Compound	Case	Functional	Remark	Result
the gas-phase ligand exchange InH2(CH3) + SiH4 → InH3 + SiH3CH3	-	ωB97X-D3(BJ)	-	entropy of reaction at 298 K and 1 bar -13.3 J/(mol K); change in zero-point energy on reaction 0.0 kJ/mol
vapor-phase ligand metathesis of WOF4 with Ga(CH3)3 giving WO(CH3)F3 and Ga(CH3)2F	-	ωB97X-D3(BJ)	-	entropy of reaction at 298 K and 1 bar 17.6 J/(mol K); change in zero-point energy on reaction 1.7 kJ/mol
vapor-phase ligand metathesis of NiCl2 with SiH(CH3)3 giving NiHCl and SiCl(CH3)3	-	ωB97X-D3(BJ)	-	entropy of reaction at 298 K and 1 bar 14.8 J/(mol K); change in zero-point energy on reaction -7.0 kJ/mol
gas-phase oxidative addition Rh(C2H4)(acac) + CH3OH → RhH(C2H4)(CH3O)(acac)	acac: acetylacetonate	ωB97X-D3(BJ)	-	entropy of reaction at 298 K and 1 bar -169.8 J/(mol K); change in zero-point energy on reaction 0.2 kJ/mol
the gas-phase reaction WCl4 + NH3 → WCl3(NH2) + HCl	-	PBE0-D3(BJ)	not checked against measurements	reaction entropy at 298 K and 1 bar 10 J/(mol K)
gas-phase conversion of MoO2(NH2)Br to MoO2(NH2)2 via protonolysis by NH3 with release of HBr	-	ωB97X-D3(BJ)	-	entropy of reaction at 298 K and 1 bar -5.8 J/(mol K); change in zero-point energy on reaction -11.4 kJ/mol
vapor-phase ligand metathesis of Ti(CH3)Cl3 with Zn(C2H5)2 giving Ti(C2H5)Cl3 and Zn(C2H5)(CH3)	-	ωB97X-D3(BJ)	-	entropy of reaction at 298 K and 1 bar 11.4 J/(mol K); change in zero-point energy on reaction -0.6 kJ/mol
gas-phase conversion of WO2ClI to WO2I2 via protonolysis by HI with release of HCl	-	ωB97X-D3(BJ)	-	entropy of reaction at 298 K and 1 bar -8.7 J/(mol K); change in zero-point energy on reaction 1.9 kJ/mol